OOH on CH2CHCH2-precovered Ir(111) (2.9 CH2CHCH2/nm²), lateral cell area: 1.03 nm² by r2SCAN+rVV10//rev-vdW-DF2 (remark: the same calculation in rev-vdW-DF2 missed its lab check on clean surfaces; an adsorbed state may be short-lived) => formation energy (against H2O(g) and H2(g)) 3.28 eV
Si3Ge (P-4m2) with Tl on 3.12% of the Ge sites (3.8×10²⁰ cm⁻³), ordered alloy, periodic array of neutral dopants, at the undoped r2SCAN lattice, no spin-orbit coupling by HSE06 on r2SCAN geometries (remark: this method missed its lab check) => theoretical change in the band gap on doping (between the host-like band edges) -0.180 eV
aluminum nitride, Be dopant on an Al site neighboring the H interstitial, charge -1, spin 1/2, about Cs symmetry, nucleus: N with 1 Be at 1.86 Å, 3 Al at 1.87 to 1.91 Å and 1 H at 2.01 Å, 2.01 Å from the atom with the most spin, mean of 2 alike by hybrid DFT (HSE06) (remark: this charge is never the stable one) => principal ¹⁴N hyperfine value (smallest in size) 14.8 MHz, principal ¹⁴N hyperfine value (middle in size) 14.8 MHz, principal ¹⁴N hyperfine value (largest in size) 28.5 MHz, core-polarization part of the isotropic ¹⁴N hyperfine coupling -4.14 MHz
a rearranged form of bare β-Si3N4(0001), after replacing 2 N by 3 O at 5.3 places per nm², 1.50 nm² cell by r2SCAN+rVV10 (remark: a rebuilt layer, which a real surface needn't reach; the slab may be too thin) => lowest unoccupied level of the slab's upper half (relative to vacuum) -2.32 eV
gallium(III) nitride, Mn dopant on a Ga site neighboring a vacancy on the N sublattice, spin-polarized, total moment 5 μB at charge state 0 and 4 μB at charge state -1 by hybrid DFT (HSE06) (remark: such values missed their lab check) => relaxation energy (charge 0, from the geometry of charge -1) 0.73 eV, Huang Rhys factor (charge 0, from the geometry of charge -1) 26, effective phonon energy (charge 0, along the 0/-1 configuration coordinate) 24 meV, relaxation energy (charge -1, from the geometry of charge 0) 0.70 eV, Huang Rhys factor (charge -1, from the geometry of charge 0) 23, effective phonon energy (charge -1, along the 0/-1 configuration coordinate) 26 meV
amorphous In-Ga-Zn-O (In:Ga:Zn = 2:3:1), Ga atom (bonded to 5 O; 2.88 Å from the defect) at an O vacancy holding two H (charge +2; as one H on metal and a hydroxyl; the missing O was bonded to 1 In and 2 Ga; nearest metals Ga at 1.8 Å, In at 2.2 Å, Ga at 2.5 Å, Ga at 3.4 Å and Ga at 3.8 Å) by LAK on r2SCAN geometries (remark: such values missed their lab check; a learned potential made the glass) => quadrupole coupling C_Q of ⁷¹Ga 8.7 MHz
zinc-blende Si0.5Ge0.5, Au dopant on a Si site, an ordered alloy, charge +1, spin 1, about C1 symmetry, nucleus: Si with 4 Ge at 2.38 to 2.41 Å, 3.96 Å from the atom with the most spin, mean of 2 alike by r2SCAN on HSE06 geometries (remark: the ground state is unsure; the isotropic part lacks core polarization) => isotropic ²⁹Si hyperfine coupling a -7.86 MHz, axial ²⁹Si hyperfine coupling b (A∥ = a + 2b) -2.07 MHz
reaction Rh(EtCp)(chd)* → Rh(cyclo[CH2CHCHCHCHCH])(EtCp)* + H* on Rh(211) precovered with 7.9 O per nm², 1.78 nm² cell, chd: 1,3-cyclohexadiene by harmonic transition-state theory on r2SCAN+rVV10//rev-vdW-DF2 (remark: the same calculation in rev-vdW-DF2 missed its lab check on clean surfaces' barriers; the layer rearranges into a higher form than its reference, and a lower one may exist; the slab's lower magnetic state isn't used; may be too fast, as any rise to the separated fragments isn't counted) => log10 of the reaction probability per collision from the gas (300 °C, if the layer doesn't block it) 0.0
amorphous In-Ga-Zn-O (In:Ga:Zn = 1:1:2), Zn atom (bonded to 4 O; 3.62 Å from the defect) at interstitial H (charge +1; as a hydroxyl; nearest metals Zn at 2.3 Å, Zn at 2.4 Å, Ga at 2.8 Å, Zn at 3.1 Å and Ga at 3.2 Å) by HSE06 on r2SCAN geometries (remark: such values missed their lab check; a learned potential made the glass) => quadrupole coupling C_Q of ⁶⁷Zn -16.2 MHz
gaseous S(NEt2)2, name: bis(diethylamido)sulfur by binary-encounter-Bethe (BEB) theory on G0W0 levels//ωB97X-D3(BJ) (remark: not checked against measurements) => electron energy at the peak of the ionization cross section 72 eV
amorphous In-Ga-Zn-O (In:Ga:Zn = 1:3:6), Zn atom (bonded to 4 O; 3.11 Å from the defect) at an O vacancy holding one H (charge -1; as H on metal; the missing O was bonded to 3 In and 1 Zn; nearest metals In at 2.1 Å, Zn at 2.3 Å, In at 2.4 Å, In at 2.4 Å and In at 3.1 Å) by HSE06 on r2SCAN geometries (remark: such values missed their lab check; a learned potential made the glass; it may ionize in a larger cell; metals trap two of the electrons, and in HSE06 such forms are almost never as stable as charge +1) => quadrupole coupling C_Q of ⁶⁷Zn 23.5 MHz
gas-to-solid reaction forming one ScSi(s) from ScBr3(g) and 5/6 Si3H8(g), with 3/2 SiBr2(g) and 10/3 H2(g) as by-products by ωB97M(2) with measured sublimation enthalpies and rev-vdW-DF2's formation energy of the solid (remark: the same calculation in ωB97M-V missed its lab check) => reaction enthalpy at 298 K 1.98 eV
alpha-cristobalite SiO2 (101) surface carrying 4.9 × 10¹⁴ single silanols/cm², band of the symmetric Si-C stretch of CH3 bonded to Si (mixed with the Si-O stretch of O bonded to C and Si; motion of the slab's own bonds; one mode per cell) at the reacting site after the step O-H* + SiMe3(OMe) → O-SiMe2(OMe)* + CH4, A_cell = 1.6 nm² by r2SCAN+rVV10 (remark: such values missed their lab check in r2SCAN+rVV10; the product may have lower forms; less sure, as it couples to atoms that were held) => harmonic wavenumber 598 cm-1, harmonic wavenumber with D in place of H 558 cm-1
adsorbed Mo monomer at a type-B step (triangular microfacet) on Pd(111) by transition-state theory on r2SCAN+rVV10 with PBEsol's prefactor (remark: this method missed its lab check on barriers; the adatom is metastable, as it's lower once it enters or rearranges the surface; functionals disagree on its spin; the slab's magnetism may be an artefact) => rate per path of hopping on the terrace (25 °C) 1.3e+11 s⁻¹
amorphous Ru65W35 (a-Ru65W35), rapidly cooled from the liquid state by DFT (PBEsol) (remark: a learned potential made the glass) => shortest distance from W to the nearest W 2.53 Å, shortest distance from W to the nearest Ru 2.33 Å, shortest distance from Ru to the nearest Ru 2.38 Å
wurtzite AlN with Be on 25% of the cation sites and Ti on 25% of the cation sites, stress-free, one quasi-random Al24Be12Ti12N48 cell, lowest unconstrained path found for polarization reversal in 48 formula units by DFT (r2SCAN) (remark: not checked against measurements) => switching barrier 49.1 meV per formula unit
first intermediate of aqueous Si-N bond scission by acid hydrolysis with H3O⁺ in SiF3-N(SiH3)2, a cluster representing silicon nitride, 1 further explicit water, etchant at 1 mol/L, associative path; at this point: adduct by ωB97M-V/SMD//B3LYP-D4 => Si-N Wiberg bond order (bond to the leaving group) 0.79, intrinsic atomic orbital charge on the central Si 2.00 e, intrinsic atomic orbital charge on the leaving N -1.35 e, Si-O Wiberg bond order (new bond) 0.34
Al(CH3)2Cp adsorbed on Al-terminated Ni2Al3(10-11) by detailed balance with unit sticking on r2SCAN+rVV10//rev-vdW-DF2 (remark: the same calculation in rev-vdW-DF2 missed its lab check on binding energies; an adsorbate's ring lies on the surface, and has nearly left its metal) => log10 of the desorption rate constant in s⁻¹ (200 °C) -0.4, log10 of the desorption rate constant in s⁻¹ (300 °C) 3.2, log10 of the desorption rate constant in s⁻¹ (400 °C) 5.7
BaF2(111), reaction Ba* + TMEDA(g) → Ba(TMEDA)* (TMEDA = tetramethylethylenediamine) at a top Ba atom (originally bonded to 7 F), A = 1.48 nm² per surface cell by r2SCAN+rVV10 (remark: not checked against measurements) => reaction energy of the ligand's uptake -0.94 eV
gallium(III) arsenide, antisite As on the Ga sublattice neighboring a Sn dopant on a Ga site, charge +1, atom: Sn with 4 As at 2.57 to 2.61 Å, part of the defect by r2SCAN ΔSCF (remark: such values missed their lab check, which had only other elements; one k-point can split like atoms by about 0.3 eV) => core-level Sn 3d binding-energy shift (relative to Sn on Ga's site at charge +1) -0.21 eV, initial-state part of the Sn 3d shift (relative to Sn on Ga's site at charge +1) -0.22 eV, final-state (screening) part of the Sn 3d shift (relative to Sn on Ga's site at charge +1) 0.01 eV
a-Ga2O3, O atom (bonded to 3 Ga; 3.25 Å from the defect) at interstitial H (charge +1; as a hydroxyl; nearest metals Ga at 2.4 Å, Ga at 2.5 Å, Ga at 2.8 Å, Ga at 3.0 Å and Ga at 3.1 Å) by DFT (r2SCAN) (remark: such values missed their lab check; a learned potential made the glass; includes a lasting rearrangement of the glass) => quadrupole coupling C_Q of ¹⁷O 5.55 MHz, field-gradient asymmetry η 0.50
amorphous In-Zn oxide (In:Zn = 1:2), O atom (bonded to 1 In and 3 Zn at 1.98 to 2.18 Å), defect-free, quenched sample 3 by LAK on r2SCAN geometries (remark: such values missed their lab check; a learned potential made the glass) => quadrupole coupling C_Q of ¹⁷O -2.06 MHz
pristine Co(0001), Co atom (in C5H5Co; bonded to 5 C, and to 3 Co of the surface) of the adsorbed product of the step Co(C5H5)(CO)* → Co(C5H5)* + CO* (earlier: CoCp(CO)2 dissociates at its bond to CO), at a coverage of 1.19/nm² by PBEsol ΔSCF on r2SCAN+rVV10 geometries (remark: its lab check passed, but had no case like this; the product may have lower forms; about the mean of a spin-split line; less sure for a transition metal in a compound) => core-level Co 2p3/2 binding-energy shift (relative to the substrate's own line) -0.07 eV
reaction Cu(hfac)(cod)(g) + 13/2 H2O2(g) → Cu(s) + cyclo[CH2CHCHCH2CHCHCHCH](g) + 5 CO2(g) + 5 H2O(g) + 6 HF(g), cod: 1,5-cyclooctadiene, hfac: hexafluoroacetylacetonate by RPBE//rev-vdW-DF2 (remark: this method missed its lab check, putting depositions too far uphill) => electronic reaction energy -23.00 eV, reaction free energy with each gas at 1 bar (200 °C) -29.97 eV, reaction free energy with each gas at 1 bar (300 °C) -31.32 eV, reaction free energy with each gas at 1 bar (400 °C) -32.66 eV